Calculated properties

We ran r2SCAN+rVV10 on the (0001) surface plane of Nb₃Se₆V (space group P6₃22) and found that its work function φ is 3.84 eV. We ran r²SCAN on the (113) surface plane of In₅IrSc (space group P4/mmm) and found that its work function φ is 3.92 eV. When the (11-23) surface plane of CPtTi₃ (space group R-3c) is calculated with r²SCAN, the work function φ is 4.27 eV. We ran r²SCAN on the (10-17) surface plane of Ir₃NiY₂ (space group R-3m) (spin-paired calculation) and found that its work function φ is 3.41 eV. We ran r²SCAN on the (10-11) surface of Ti6ON (space group P-31c) and found that its work function φ is 3.22 eV. We ran r2SCAN+rVV10 on the (131) surface of Sc6GeTe5 (space group C2/m) and found that its work function φ is 3.48 eV. When the (105) surface of La3Bi2Te (space group Immm) is calculated with r²SCAN, the work function φ is 3.06 eV. We ran r2SCAN+rVV10 on the (021) surface plane of CaGa₄Pt (space group Cmcm) and found that its work function φ is 3.58 eV. When the (100) surface plane of Al₄Ba (space group I4/mmm) is calculated with r²SCAN, the work function φ is 3.41 eV. When the (01-13) surface plane of Be₃Ta₂ (space group P-3m1) is calculated with r²SCAN, the work function φ is 4.20 eV. We ran GGA-PBEsol on the (113) surface of Hf3NiGe3 (space group C2/m) (no spin) and found that its work function φ is 4.47 eV. We ran r²SCAN on the (105) surface plane of Eu₂Pr (space group I4/mmm) and found that its work function φ is 2.85 eV.